First-principles data

Q: What does r2SCAN + spin-orbit coupling give for holes in AgBO₂ (silver metaborate) (Cc, No. 9)?
A: The thermopower S with 1e+18 carriers/cm³ at 300 K is 577 μV/K, the thermopower S with 1e+19 carriers/cm³ at 300 K is 380 μV/K, the thermopower S with 1e+20 carriers/cm³ at 300 K is 194 μV/K and the thermopower S with 1e+21 carriers/cm³ at 300 K is 46 μV/K.

Q: What does HSE06 + spin-orbit coupling give for conduction electrons in black arsenic?
A: The thermopower S with 1e+18 carriers/cm³ at 300 K is -339 μV/K, the thermopower S with 1e+19 carriers/cm³ at 300 K is -158 μV/K, the thermopower S with 1e+20 carriers/cm³ at 300 K is -60 μV/K and the thermopower S with 1e+21 carriers/cm³ at 300 K is -37 μV/K.

Task: estimate the r2SCAN + spin-orbit coupling result for holes in Re2SbO6 (C2/c) (remark: The undoped crystal's own electrons and holes change the coefficient by 10 μV/K or more up to 10²¹ per cm³ at 300 K, up to 10²¹ at 600 K and up to 10²¹ at 900 K, and the second set's often at heavier doping and lower temperature too. Those values, of which some even have their sign reversed, hang on the overlap, and on giving electrons and holes the same relaxation time. r2SCAN can close a real gap. HSE06 gives these bands no gap).
Answer: thermopower S with 1e+18 carriers/cm³ at 300 K -9 μV/K, thermopower S with 1e+19 carriers/cm³ at 300 K -9 μV/K, thermopower S with 1e+20 carriers/cm³ at 300 K -9 μV/K and thermopower S with 1e+21 carriers/cm³ at 300 K -14 μV/K

Task: estimate the r2SCAN + spin-orbit coupling result for holes in SeO₂ (selenium dioxide) (P2₁2₁2₁, No. 19) (remark: The holes are so heavy that they may hop rather than move in bands, which the calculation assumes).
Answer: thermopower S with 1e+18 carriers/cm³ at 300 K 836 μV/K, thermopower S with 1e+19 carriers/cm³ at 300 K 637 μV/K, thermopower S with 1e+20 carriers/cm³ at 300 K 439 μV/K and thermopower S with 1e+21 carriers/cm³ at 300 K 242 μV/K

Task: estimate the HSE06 + spin-orbit coupling result for holes in Tl₂PbZrS₄ (C2/c, No. 15).
Answer: thermopower S with 1e+18 carriers/cm³ at 300 K 374 μV/K, thermopower S with 1e+19 carriers/cm³ at 300 K 186 μV/K, thermopower S with 1e+20 carriers/cm³ at 300 K 56 μV/K and thermopower S with 1e+21 carriers/cm³ at 300 K 23 μV/K

Q: What does HSE06 + spin-orbit coupling give for conduction electrons in BiScO₃ (bismuth scandate) (C2/c, No. 15)?
A: The thermopower S with 1e+18 carriers/cm³ at 300 K is -430 μV/K, the thermopower S with 1e+19 carriers/cm³ at 300 K is -238 μV/K, the thermopower S with 1e+20 carriers/cm³ at 300 K is -84 μV/K and the thermopower S with 1e+21 carriers/cm³ at 300 K is -29 μV/K.

Task: estimate the r2SCAN + spin-orbit coupling result for holes in Ba₄Zr₃TiO₁₂ (P4/mmm, No. 123).
Answer: thermopower S with 1e+18 carriers/cm³ at 300 K 743 μV/K, thermopower S with 1e+19 carriers/cm³ at 300 K 545 μV/K, thermopower S with 1e+20 carriers/cm³ at 300 K 347 μV/K and thermopower S with 1e+21 carriers/cm³ at 300 K 154 μV/K

Task: estimate the r2SCAN + spin-orbit coupling result for conduction electrons in cubic barium stannate.
Answer: thermopower S with 1e+18 carriers/cm³ at 300 K -286 μV/K, thermopower S with 1e+19 carriers/cm³ at 300 K -115 μV/K and thermopower S with 1e+20 carriers/cm³ at 300 K -29 μV/K

Q: What does r2SCAN + spin-orbit coupling give for holes in KDyS2 (R-3m)?
A: The thermopower S with 1e+18 carriers/cm³ at 300 K is 497 μV/K, the thermopower S with 1e+19 carriers/cm³ at 300 K is 305 μV/K, the thermopower S with 1e+20 carriers/cm³ at 300 K is 152 μV/K and the thermopower S with 1e+21 carriers/cm³ at 300 K is 48 μV/K.

Task: estimate the HSE06 + spin-orbit coupling result for holes in CuBe₂GaS₄ (I4̄2m, No. 121).
Answer: thermopower S with 1e+18 carriers/cm³ at 300 K 567 μV/K, thermopower S with 1e+19 carriers/cm³ at 300 K 370 μV/K, thermopower S with 1e+20 carriers/cm³ at 300 K 184 μV/K and thermopower S with 1e+21 carriers/cm³ at 300 K 68 μV/K

Task: estimate the HSE06 + spin-orbit coupling result for electrons in KLiPO3F·H2O (P21/c).
Answer: thermopower S with 1e+18 carriers/cm³ at 300 K -414 μV/K, thermopower S with 1e+19 carriers/cm³ at 300 K -222 μV/K and thermopower S with 1e+20 carriers/cm³ at 300 K -74 μV/K

Task: estimate the r2SCAN + spin-orbit coupling result for holes in Zn₃TeS₂ (Cc, No. 9).
Answer: thermopower S with 1e+18 carriers/cm³ at 300 K 464 μV/K, thermopower S with 1e+19 carriers/cm³ at 300 K 274 μV/K, thermopower S with 1e+20 carriers/cm³ at 300 K 128 μV/K and thermopower S with 1e+21 carriers/cm³ at 300 K 48 μV/K

Q: What does HSE06 + spin-orbit coupling give for electrons in SrCuScSe2S (Cmcm)?
A: The thermopower S with 1e+18 carriers/cm³ at 300 K is -428 μV/K, the thermopower S with 1e+19 carriers/cm³ at 300 K is -236 μV/K, the thermopower S with 1e+20 carriers/cm³ at 300 K is -83 μV/K and the thermopower S with 1e+21 carriers/cm³ at 300 K is -25 μV/K.

Task: estimate the HSE06 + spin-orbit coupling result for conduction electrons in Pb₂O(OH)I (C2/m, No. 12).
Answer: thermopower S with 1e+18 carriers/cm³ at 300 K -464 μV/K, thermopower S with 1e+19 carriers/cm³ at 300 K -270 μV/K, thermopower S with 1e+20 carriers/cm³ at 300 K -110 μV/K and thermopower S with 1e+21 carriers/cm³ at 300 K -41 μV/K

Q: What does r2SCAN + spin-orbit coupling give for conduction electrons in Ag₃AsO₄ (silver arsenate) (P4̄3n, No. 218) (remark: The undoped crystal's own electrons and holes change the coefficient by 10 μV/K or more up to 10¹⁹ per cm³ at 300 K, up to 10¹⁹ at 600 K and up to 10²⁰ at 900 K, and the second set's often at heavier doping and lower temperature too. Those values hang on the gap, and on giving electrons and holes the same relaxation time. r2SCAN usually makes a gap too narrow. HSE06 gives these bands a gap of 1.23 eV)?
A: The thermopower S with 1e+18 carriers/cm³ at 300 K is -104 μV/K, the thermopower S with 1e+19 carriers/cm³ at 300 K is -123 μV/K and the thermopower S with 1e+20 carriers/cm³ at 300 K is -43 μV/K.

Task: estimate the r2SCAN + spin-orbit coupling result for holes in ZnBe₂Se₃ (Cc, No. 9).
Answer: thermopower S with 1e+18 carriers/cm³ at 300 K 491 μV/K, thermopower S with 1e+19 carriers/cm³ at 300 K 299 μV/K, thermopower S with 1e+20 carriers/cm³ at 300 K 134 μV/K and thermopower S with 1e+21 carriers/cm³ at 300 K 46 μV/K

Q: What does HSE06 + spin-orbit coupling give for conduction electrons in zircon-type calcium chromate?
A: The thermopower S with 1e+18 carriers/cm³ at 300 K is -529 μV/K, the thermopower S with 1e+19 carriers/cm³ at 300 K is -333 μV/K, the thermopower S with 1e+20 carriers/cm³ at 300 K is -152 μV/K and the thermopower S with 1e+21 carriers/cm³ at 300 K is -42 μV/K.

Task: estimate the HSE06 + spin-orbit coupling result for conduction electrons in LaOS (Cmce, No. 64).
Answer: thermopower S with 1e+18 carriers/cm³ at 300 K -678 μV/K, thermopower S with 1e+19 carriers/cm³ at 300 K -481 μV/K, thermopower S with 1e+20 carriers/cm³ at 300 K -287 μV/K and thermopower S with 1e+21 carriers/cm³ at 300 K -116 μV/K

Task: estimate the HSE06 + spin-orbit coupling result for holes in BaSrAuP (F4̄3m, No. 216).
Answer: thermopower S with 1e+18 carriers/cm³ at 300 K 527 μV/K, thermopower S with 1e+19 carriers/cm³ at 300 K 331 μV/K, thermopower S with 1e+20 carriers/cm³ at 300 K 152 μV/K and thermopower S with 1e+21 carriers/cm³ at 300 K 69 μV/K

Q: What does HSE06 + spin-orbit coupling give for conduction electrons in CaSnO₃ (calcium stannate) (Imma, No. 74)?
A: The thermopower S with 1e+18 carriers/cm³ at 300 K is -364 μV/K, the thermopower S with 1e+19 carriers/cm³ at 300 K is -178 μV/K and the thermopower S with 1e+20 carriers/cm³ at 300 K is -52 μV/K.

Q: What does r2SCAN + spin-orbit coupling give for holes in CdC₆O₄Cl₂·3H₂O (C2/c, No. 15) (remark: The undoped crystal's own electrons and holes change the coefficient by 10 μV/K or more up to 10¹⁸ per cm³ at 900 K, and the second set's often at heavier doping and lower temperature too. Those values hang on the gap, and on giving electrons and holes the same relaxation time. r2SCAN usually makes a gap too narrow. HSE06 gives these bands a gap of 2.11 eV; The holes are so heavy that they may hop rather than move in bands, which the calculation assumes)?
A: The thermopower S with 1e+18 carriers/cm³ at 300 K is 706 μV/K, the thermopower S with 1e+19 carriers/cm³ at 300 K is 508 μV/K, the thermopower S with 1e+20 carriers/cm³ at 300 K is 309 μV/K and the thermopower S with 1e+21 carriers/cm³ at 300 K is 112 μV/K.

Q: What does r2SCAN + spin-orbit coupling give for holes in Y₂ScN₃ (P3̄m1, No. 164) (remark: The undoped crystal's own electrons and holes change the coefficient by 10 μV/K or more up to 10¹⁹ per cm³ at 600 K and up to 10¹⁹ at 900 K, and the second set's often at heavier doping and lower temperature too. Those values, of which some even have their sign reversed, hang on the gap, and on giving electrons and holes the same relaxation time. r2SCAN usually makes a gap too narrow. HSE06 gives these bands a gap of 0.98 eV)?
A: The thermopower S with 1e+18 carriers/cm³ at 300 K is 485 μV/K, the thermopower S with 1e+19 carriers/cm³ at 300 K is 296 μV/K, the thermopower S with 1e+20 carriers/cm³ at 300 K is 140 μV/K and the thermopower S with 1e+21 carriers/cm³ at 300 K is 42 μV/K.

Task: estimate the r2SCAN + spin-orbit coupling result for conduction electrons in Zr₂TiSnO₈ (P2, No. 3).
Answer: thermopower S with 1e+18 carriers/cm³ at 300 K -703 μV/K, thermopower S with 1e+19 carriers/cm³ at 300 K -505 μV/K, thermopower S with 1e+20 carriers/cm³ at 300 K -310 μV/K and thermopower S with 1e+21 carriers/cm³ at 300 K -127 μV/K

Task: estimate the HSE06 + spin-orbit coupling result for holes in ZrGe₂F₈ (C2/m, No. 12).
Answer: thermopower S with 1e+18 carriers/cm³ at 300 K 700 μV/K, thermopower S with 1e+19 carriers/cm³ at 300 K 502 μV/K, thermopower S with 1e+20 carriers/cm³ at 300 K 307 μV/K and thermopower S with 1e+21 carriers/cm³ at 300 K 130 μV/K

Q: What does r2SCAN + spin-orbit coupling give for conduction electrons in Ba₂CaC₆O₆N₆ (R3̄, No. 148)?
A: The thermopower S with 1e+18 carriers/cm³ at 300 K is -742 μV/K, the thermopower S with 1e+19 carriers/cm³ at 300 K is -543 μV/K, the thermopower S with 1e+20 carriers/cm³ at 300 K is -346 μV/K and the thermopower S with 1e+21 carriers/cm³ at 300 K is -152 μV/K.

Task: estimate the HSE06 + spin-orbit coupling result for holes in huntite-type YSc₃(BO₃)₄.
Answer: thermopower S with 1e+18 carriers/cm³ at 300 K 670 μV/K, thermopower S with 1e+19 carriers/cm³ at 300 K 472 μV/K, thermopower S with 1e+20 carriers/cm³ at 300 K 281 μV/K and thermopower S with 1e+21 carriers/cm³ at 300 K 124 μV/K

Q: What does r2SCAN + spin-orbit coupling give for conduction electrons in Ti₂FePtSb₂ (I4̄2d, No. 122) (remark: The undoped crystal's own electrons and holes change the coefficient by 10 μV/K or more up to 10¹⁹ per cm³ at 900 K, and the second set's often at heavier doping and lower temperature too. Those values hang on the gap, and on giving electrons and holes the same relaxation time. HSE06 gives these bands a gap of 1.55 eV)?
A: The thermopower S with 1e+18 carriers/cm³ at 300 K is -556 μV/K, the thermopower S with 1e+19 carriers/cm³ at 300 K is -360 μV/K, the thermopower S with 1e+20 carriers/cm³ at 300 K is -175 μV/K and the thermopower S with 1e+21 carriers/cm³ at 300 K is -65 μV/K.

Q: What does r2SCAN + spin-orbit coupling give for conduction electrons in Ta₂PdS₆ (C2/m, No. 12) (remark: The undoped crystal's own electrons and holes change the coefficient by 10 μV/K or more up to 10²⁰ per cm³ at 300 K, up to 10²⁰ at 600 K and up to 10²¹ at 900 K, and the second set's often at heavier doping and lower temperature too. Those values hang on the overlap, and on giving electrons and holes the same relaxation time. r2SCAN can close a real gap. HSE06 gives these bands a gap of 0.32 eV)?
A: The thermopower S with 1e+18 carriers/cm³ at 300 K is -22 μV/K, the thermopower S with 1e+19 carriers/cm³ at 300 K is -30 μV/K, the thermopower S with 1e+20 carriers/cm³ at 300 K is -83 μV/K and the thermopower S with 1e+21 carriers/cm³ at 300 K is -36 μV/K.

Task: estimate the HSE06 + spin-orbit coupling result for conduction electrons in zinc blende cadmium selenide (F4̄3m, No. 216).
Answer: thermopower S with 1e+18 carriers/cm³ at 300 K -218 μV/K and thermopower S with 1e+19 carriers/cm³ at 300 K -73 μV/K

Task: estimate the HSE06 + spin-orbit coupling result for conduction electrons in K₃Na₂LiTeO₆ (Cc, No. 9).
Answer: thermopower S with 1e+18 carriers/cm³ at 300 K -391 μV/K, thermopower S with 1e+19 carriers/cm³ at 300 K -202 μV/K and thermopower S with 1e+20 carriers/cm³ at 300 K -63 μV/K

Task: estimate the HSE06 + spin-orbit coupling result for conduction electrons in CuAlTeSe (I2₁2₁2₁, No. 24).
Answer: thermopower S with 1e+18 carriers/cm³ at 300 K -282 μV/K, thermopower S with 1e+19 carriers/cm³ at 300 K -114 μV/K and thermopower S with 1e+20 carriers/cm³ at 300 K -32 μV/K

Task: estimate the HSE06 + spin-orbit coupling result for conduction electrons in SrBi₂O₄ (R3̄m, No. 166).
Answer: thermopower S with 1e+18 carriers/cm³ at 300 K -705 μV/K, thermopower S with 1e+19 carriers/cm³ at 300 K -507 μV/K, thermopower S with 1e+20 carriers/cm³ at 300 K -309 μV/K and thermopower S with 1e+21 carriers/cm³ at 300 K -115 μV/K